Computed values

bare (110) face of tungsten, reaction [C6H5N]H* + HfCp(OMe)3 → [C6H5N]Hf(C5H5)(OMe)2* + MeOH (HfCp(OMe)3 = (cyclopentadienyl)trimethoxohafnium) at a full inhibitor layer of aniline (bound by aniline → C6H6N* + ½ H2; 2.7 per nm²), 10 Pa gas pressure, 1.48 nm² cell | transition-state theory on optB88-vdW//r2SCAN+rVV10 (remark: not checked against measurements; with estimated vibrations) | Arrhenius parameter Ea for the rate constant from the adsorbed state at 250 °C 0.85 eV | lg(k/s⁻¹) for the reaction starting from the adsorbed state, 250 °C -1.2 | common logarithm of the rate coefficient for the reverse process (per second) at 250 °C 11.1 | log10 of the fraction of impinging molecules that react at 250 °C -10.6
Ru(0001), with a quarter layer of O in hcp hollows (2×2), reaction Ru(tmm)(CO)3 → Ru(tmm)(CO)2* + CO* (Ru(tmm)(CO)3 = tricarbonyl(trimethylenemethane)ruthenium) at a full inhibitor layer of (dimethylamino)trimethylsilane (bound by SiMe3(NMe2) → SiC3H9* + C2H6N*; 1.1 per nm²), 1.76 nm² cell | rev-vdW-DF2//r2SCAN+rVV10 (remark: not checked against measurements; the inhibitors move aside, over an unknown barrier) | energy of the adsorbed products relative to the separated reactants -1.56 eV
a-HfO₂ with an OH site density of 6.7 sites/nm², H2O adsorbed on a full inhibitor layer of butyl(dimethylamino)dimethylsilane (bound by SiMe2(nBu)(NMe2) + H* → SiC6H15* + C2H7N; 2.5 per nm²), simulation cell cross-section 1.19 nm² | HSE06-D3(BJ)//r2SCAN+rVV10 (remark: r2SCAN+rVV10 missed its lab check on layers' densities and losses; one patch of a glass that a learned potential made) | adsorption energy for molecular (undissociated) adsorption, negative if favourable -0.89 eV
β-Si₃N₄(0001) with a mixed termination of Si-H at 6.0 nm⁻² and NH at 6.0 nm⁻², reaction N-H* + Ru(EtCp)2 → N-Ru(EtCp)* + EtCpH (Ru(EtCp)2 = bis(ethylcyclopentadienyl)ruthenium), simulation cell cross-section 1.50 nm² | HSE06-D3(BJ)//r2SCAN+rVV10 (remark: not checked against measurements; other bonds change too) | reaction energy between isolated reactants and isolated products 1.48 eV
bare TiN(100) slab, reaction [C4H7O]* + MoO2Cl2 → Cl* + [C4H7O]MoO2Cl* at a full inhibitor layer of butanal (bound by butanal → C4H7O* + ½ H2; 5.6 per nm²), 10 Pa gas pressure, 1.78 nm² cell | transition-state theory on rev-vdW-DF2//r2SCAN+rVV10 (remark: not checked against measurements; from a constrained structure, not a true saddle; its electronic state is in doubt; the top may be a constrained point on the way into the layer; with estimated vibrations) | log10 of the site-normalized net reaction rate in s⁻¹ at 250 °C, with competing channels neglected -8.9
amorphous Al2O3 with 7.2 OH per nm², carrying the product of O-H* + MoCp2H2 → O-MoH2(C5H5)* + CpH, reaction MoH2(C5H5)* + H2 → MoH3* + CpH, simulation cell cross-section 1.11 nm² | optB88-vdW//r2SCAN+rVV10 (remark: not checked against measurements; a lower path may exist; a spin crossing wasn't calculated; one patch of a glass that a learned potential made; the slab has a lower form) | energy barrier with respect to the adsorbed state 1.37 eV | ΔETS (vs. separated reactants) 1.24 eV
amorphous SiO2 with 4.1 OH per nm², carrying the product of O-H* + Ru(EtCp)(NC4H4) → O-Ru(EtCp)* + pyrrole, reaction Ru(EtCp)* + H2 → RuH* + EtCpH, 1.45 nm² cell | HSE06-D3(BJ)//r2SCAN+rVV10 (remark: not checked against measurements; one patch of a glass that a learned potential made; the precursor's own reaction is doubtful; the reference surface relaxed to a lower form; the slab has a lower form) | reaction energy between isolated reactants and isolated products 3.82 eV | reaction energy from the separated reactants to the separated products, with the surface annealed 2.64 eV
a-InGaZnO₄ with an OH site density of 6.9 sites/nm², tetrakis(tert-butoxo)hafnium adsorbed, simulation cell cross-section 2.33 nm² | HSE06-D3(BJ)//r2SCAN+rVV10 (remark: not checked against measurements; includes a rearrangement of the surface; one patch of a glass that a learned potential made; the adsorbed molecule has a nearly broken bond; the slab has a lower form) | adsorption energy for molecular (undissociated) adsorption, negative if favourable -2.65 eV
Si₀.₅Ge₀.₅(100)-(2×1) with the dangling bond of each dimer atom saturated by one Cl, SiCl4 adsorbed, 10 Pa gas pressure, 1.22 nm² cell | transition-state theory on optB88-vdW//r2SCAN+rVV10 (remark: not checked against measurements; one random arrangement of the alloy) | log10 θeq of the intact molecule at 250 °C, neglecting reactions -8.7
disordered RuO2 layer on Ru(0001), with 3.8 OH per nm² (a model of ruthenium's native oxide), reaction [C4H9S]* + MoCl5 → Cl* + [C4H9S]MoCl4 at a full inhibitor layer of butanethiol (bound by BuSH + OH* → C4H9S* + H2O; 3.8 per nm²), 1.57 nm² cell | rev-vdW-DF2//r2SCAN+rVV10 (remark: not checked against measurements; its electronic state is in doubt; one patch of a glass that a learned potential made) | energy of the adsorbed products relative to the separated reactants -1.15 eV | reaction energy between isolated reactants and isolated products 0.29 eV
bare (110) face of molybdenum, reaction MoF6 → MoF4* + F* + F* at a full inhibitor layer of butanethiol (bound by BuSH → C4H9S* + ½ H2; 5.9 per nm²), simulation cell cross-section 1.54 nm² | rev-vdW-DF2//r2SCAN+rVV10 (remark: not checked against measurements; the inhibitors move aside, over an unknown barrier) | energy of the adsorbed products relative to the separated reactants -1.05 eV
bare (111) face of copper, TiI4 adsorbed, simulation cell cross-section 0.88 nm² | r2SCAN+rVV10 | adsorption energy for molecular (undissociated) adsorption, negative if favourable -3.23 eV
distorted cubic TaN(100), bare, MoOCl4 adsorbed, simulation cell cross-section 1.54 nm² | transition-state theory on rev-vdW-DF2//r2SCAN+rVV10 (remark: not checked against measurements; a bond of the adsorbed molecule is much longer than in the gas; a structure isn't fully relaxed; its electronic state is in doubt; the ideal slab's distortion is peculiar to this cell) | Arrhenius Ea for molecular desorption at 250 °C 6.63 eV | log10 of the molecular desorption rate constant in s⁻¹ at 150 °C -59.6 | log10 of the molecular desorption rate constant in s⁻¹ at 250 °C -44.5 | log10 of the molecular desorption rate constant in s⁻¹ at 350 °C -34.3 | log10 of the molecular desorption rate constant in s⁻¹ at 450 °C -26.9
amorphous WO3 with 4.1 OH per nm² (a model of tungsten's native oxide), carrying the product of Mo(PhEt)2 → Mo(PhEt)* + PhEt, reaction Mo(PhEt)* + H2 → MoH(PhEt)* + H* (with that H on an atom that held the fragment), simulation cell cross-section 1.46 nm² | rev-vdW-DF2//r2SCAN+rVV10 (remark: not checked against measurements; a higher saddle may lie on the way; a lower path may exist; a spin crossing wasn't calculated; one patch of a glass that a learned potential made; the precursor's own reaction is doubtful) | energy barrier with respect to the adsorbed state 0.83 eV | ΔETS (vs. separated reactants) 0.72 eV
bare (0001) face of cobalt, reaction [C4H9O3P]H* + MoCl5 → [C4H9O3P]MoCl4* + HCl at a full inhibitor layer of butylphosphonic acid (bound by BuPO3H2 → PC4H10O3* + ½ H2; 5.4 per nm²), 10 Pa gas pressure, 1.47 nm² cell | transition-state theory on r2SCAN+rVV10 (remark: not checked against measurements; from a constrained structure, not a true saddle; the adsorbed precursor is ionized, so this holds only at about one per cell; with estimated vibrations) | log10 of the frequency factor for reaction of the adsorbed molecule in s⁻¹ at 400 °C 12.1 | lg(k/s⁻¹) for the reaction starting from the adsorbed state, 400 °C -19.4
bare (111) face of platinum, reaction Ru(tmm)(CO)3 → C7H5O3Ru* + H* (by C-H scission; Ru(tmm)(CO)3 = tricarbonyl(trimethylenemethane)ruthenium) at a full inhibitor layer of pyridine (bound by pyridine → C5H4N* + ½ H2; 4.2 per nm²), less one molecule per cell,, 10 Pa gas pressure, 1.67 nm² cell | transition-state theory on optB88-vdW//r2SCAN+rVV10 (remark: not checked against measurements; from a constrained structure, not a true saddle; the inhibitors move aside, over an unknown barrier; the rate leaves out the wait in a deeper state, so may be far too fast; the top may be a constrained point on the way into the layer; with estimated vibrations) | Arrhenius parameter Ea for the rate constant from the adsorbed state at 250 °C 1.18 eV | lg(k/s⁻¹) for the reaction starting from the adsorbed state, 250 °C 0.8 | common logarithm of the rate coefficient for the reverse process (per second) at 250 °C -3.2 | log10 of the fraction of impinging molecules that react at 250 °C -10.9
2×1 reconstruction of Si(100) with one NH₂ and one H coadsorbed on each dimer and NH₂ at the same end of every dimer in a row, HfCl4 adsorbed on a full inhibitor layer of butanethiol (bound by BuSH + NH2* → C4H9S* + NH3; 3.4 per nm²), less one molecule per cell,, simulation cell cross-section 1.18 nm² | transition-state theory on ωB97M-V//r2SCAN+rVV10 (remark: not checked against measurements; with estimated vibrations) | Arrhenius Ea for molecular desorption at 250 °C 1.57 eV | log10 of the molecular desorption rate constant in s⁻¹ at 150 °C -0.5 | log10 of the molecular desorption rate constant in s⁻¹ at 250 °C 3.1 | log10 of the molecular desorption rate constant in s⁻¹ at 350 °C 5.5
hydroxylated hexagonal La2O3(0001), with 10.0 OH per nm², bis(ethylcyclopentadienyl)ruthenium adsorbed, 1.20 nm² cell | transition-state theory on optB88-vdW//r2SCAN+rVV10 (remark: not checked against measurements; the slab has a lower form; the surface has many forms, and lower ones may exist) | Arrhenius Ea for molecular desorption at 250 °C 0.98 eV | log10 of the molecular desorption rate constant in s⁻¹ at 150 °C 6.0 | log10 of the molecular desorption rate constant in s⁻¹ at 250 °C 8.2 | log10 of the molecular desorption rate constant in s⁻¹ at 350 °C 9.7 | log10 of the molecular desorption rate constant in s⁻¹ at 450 °C 10.8
hydroxylated monoclinic ZrO2(-111), with 4.5 bridging OH per nm², carrying the product of O-H* + Ru(EtCp)(NC4H4) → O-Ru(EtCp)* + pyrrole, reaction Ru(EtCp)* + H2 → RuH* + EtCpH, simulation cell cross-section 1.33 nm² | rev-vdW-DF2//r2SCAN+rVV10 (remark: not checked against measurements; the precursor's own reaction is doubtful) | reaction energy between isolated reactants and isolated products 3.04 eV
hydroxylated rutile-type SnO₂(110) with 4.7 μ1-OH and 4.7 μ2-OH per nm², reaction O-H* + MoO2Cl2 → O-MoO2Cl* + HCl at a full inhibitor layer of (dimethylamino)trimethylsilane (bound by SiMe3(NMe2) + H* → SiC3H9* + C2H7N; 2.3 per nm²), simulation cell cross-section 1.29 nm² | optB88-vdW//r2SCAN+rVV10 (remark: not checked against measurements; sensitive to the slab's thickness) | reaction energy between isolated reactants and isolated products 1.00 eV
OH-terminated wurtzite ZnO(0001) with a bridging hydroxyl density of 5.6 nm⁻², reaction O-H* + Ru(dmbd)(CO)3 → O-Ru(CO)3(dmbd·H)* (Ru(dmbd)(CO)3 = tricarbonyl(2,3-dimethylbutadiene)ruthenium), 10 Pa gas pressure, 1.08 nm² cell | transition-state theory on rev-vdW-DF2//r2SCAN+rVV10 (remark: this method missed its lab check on sticking probabilities; a lower path may exist; a lower, reacted state exists; the polar slab has an unscreened field; with estimated vibrations) | lg(k/s⁻¹) for the reaction starting from the adsorbed state, 250 °C -3.7